DFT results

MnCuAu (No. 107) was studied in r²SCAN, where its saturation magnetization equals 1.08 T and its spin polarization P at the Fermi energy equals 6 %. TaNb14Rh (No. 123) was studied in r²SCAN, where its dNN(Nb–Rh) equals 2.82 Å, its nearest-neighbour spacing d(Nb–Nb) equals 2.83 Å and its dNN(Ta–Nb) equals 2.85 Å.